Formula & Space group & Functional & Result \\
\hline
Zr2ZnGa5 & I4/mmm & DFT-r2SCAN & density 7.39 g/cc; ΔE vs. competing phases 18 meV/atom; E$_{coh}$ 3.89 eV per atom; total density of states (TDOS) at E$_F$ 0.28 per eV per atom \\
Ga$_{20}$MnO$_{48}$Y$_{11}$ & C2, #5 & r2SCANh & computed E$_g$ (direct) 2.73 eV; density 5.78 g/cc; ΔE vs. competing phases 24 meV/atom \\